First-principles data

* CaCl2·6H2O [P321], (0001) surface, ending in 3 H over 3 O, from the bulk band edges: HSE06 hybrid DFT electron affinity 1.80 eV
* CsNaMoO4·2H2O [P212121], (001) slab, Na-terminated, with O beneath, from the bulk band edges: r2SCAN meta-GGA electron affinity 1.43 eV
* Mg2BO3F [Pnma], (110) slab, terminated by half a plane of O, with B beneath, from the bulk band edges: HSE06 hybrid DFT electron affinity 0.75 eV
* YBiAs2O8 [I-4m2], (110) slab, terminated by 2 O, with YAs beneath, from the bulk band edges: HSE06 hybrid DFT electron affinity 3.25 eV
* h-tungsten(VI) oxide [P6/mmm], (10-10) slab, terminated by half a plane of WO, with 2 O beneath, from the bulk band edges: r2SCAN meta-GGA electron affinity 7.36 eV [experimental value: WO3 (P21/c): electron affinity 6.4 eV]
* Bi2NdO4Cl [P4/mmm], (001) slab, terminated by half a plane of Cl, with Bi beneath, from the bulk band edges: r2SCAN meta-GGA (remark: 4f levels left out) electron affinity 5.35 eV
* SnLa2S5 [Pbam], (221) slab, LaS-terminated, with S beneath, from the bulk band edges: r2SCAN meta-GGA electron affinity 4.40 eV
* huntite-type samarium ferroborate, (10-11) slab, O-terminated, with O and B beneath, from the bulk band edges: r2SCAN+U (remark: 4f levels left out) electron affinity 4.41 eV
* Cu2SiSe3 [Cc], (001) slab, terminated by half a plane of Se, with 2 Cu beneath, from the bulk band edges: HSE06 hybrid DFT electron affinity 4.85 eV
* W2ZnLa2Ba2O12 [R-3], (10-17) slab, O-terminated, with O, O and O beneath, from the bulk band edges: r2SCAN meta-GGA electron affinity 2.95 eV
* CuNiF4 [P21/c], (100) surface, ending in F over Cu, from the bulk band edges: r2SCAN+U electron affinity 5.30 eV
* La2ZnIrO6 [P21/c], (11-3) surface, ending in O over 3 O, from the bulk band edges: HSE06 hybrid DFT electron affinity 4.10 eV
* 6H-CoBa3Sb2O9, (10-10) slab, terminated by half a plane of Ba2Co2, with O beneath, from the bulk band edges: r2SCAN+U electron affinity 1.58 eV
* Sn2ZnCdAs4 [I-4], (110) slab, ZnSnAs2-terminated, with As beneath, from the bulk band edges: HSE06 hybrid DFT electron affinity 4.74 eV
* CrAlMnO4 [Imma], (001) slab, terminated by half a plane of Mn, with 2 O and 2 Cr beneath, from the bulk band edges: HSE06 hybrid DFT electron affinity 1.34 eV
* TiBi2O5 [Cmc21], (310) slab, O-terminated, with O beneath, from the bulk band edges: r2SCAN meta-GGA electron affinity 3.98 eV
* La3YO6 [R-3], (10-11) surface, ending in half a plane of Y over O, from the bulk band edges: r2SCAN meta-GGA electron affinity -0.25 eV
* Ca6Te5Se [C2/m], (010) slab, Ca2Te2-terminated, with Ca2TeSe beneath, from the bulk band edges: r2SCAN+rVV10 electron affinity 3.13 eV
* CuInS2 [Pna21], (010) surface, ending in S over CuIn, from the bulk band edges: HSE06 hybrid DFT electron affinity 4.46 eV [experimental value: CuInS2 (chalcopyrite, I-42d): electron affinity 4.04 eV]
* GaSbO4 (gallium antimonate) [Cmmm], (010) slab, O-terminated, with GaSbO2 beneath, from the bulk band edges: HSE06 hybrid DFT electron affinity 6.02 eV
* CaSr3O4 [Cmmm], (010) slab, Sr2O2-terminated, with SrCaO2 beneath, from the bulk band edges: HSE06 hybrid DFT electron affinity -0.55 eV
* NbMg2LaN4 [Pmn21], (230) slab, terminated by half a plane of La2Mg4Nb2N6, with N beneath, from the bulk band edges: HSE06 hybrid DFT electron affinity 0.19 eV
* H6O2ZrF6 [C2/c], (010) slab, terminated by 2 H, with 2 F beneath, from the bulk band edges: r2SCAN+rVV10 electron affinity 2.16 eV
* NbBa3P3O [Pnma], (010) slab, Ba-terminated, with P beneath, from the bulk band edges: HSE06 hybrid DFT electron affinity 1.73 eV
* C12H6KN4O2S [P21/m], (001) slab, H-terminated, with H and C beneath, from the bulk band edges: HSE06 hybrid DFT electron affinity 3.15 eV
* C8H10K4O13 [C2], (20-1) slab, K-terminated, with KO beneath, from the bulk band edges: r2SCAN+rVV10 electron affinity 0.53 eV
* In2Te2S [Imm2], (010) surface, ending in InTe over S, from the bulk band edges: r2SCAN+rVV10 electron affinity 4.58 eV
* Al2KBr7 [P21/c], (10-1) slab, terminated by half a plane of Br, with Br, half a plane of Br and AlBr beneath, from the bulk band edges: HSE06 hybrid DFT electron affinity 2.73 eV
* C16H12CoN6S2 [C2/c], (110) surface, ending in S over H and CH2, from the bulk band edges: HSE06 hybrid DFT electron affinity 3.02 eV
* TiZrSr2O6 [I4/m], (100) slab, O-terminated, with O and Sr2ZrTiO2 beneath, from the bulk band edges: HSE06 hybrid DFT electron affinity 2.82 eV
* ScVO4 [Cmcm], (010) surface, ending in half a plane of Sc over 2 O, from the bulk band edges: r2SCAN meta-GGA electron affinity 5.44 eV
* Mg2PN3 [Cmc21], (110) surface, ending in N over MgPN, from the bulk band edges: r2SCAN meta-GGA electron affinity 1.19 eV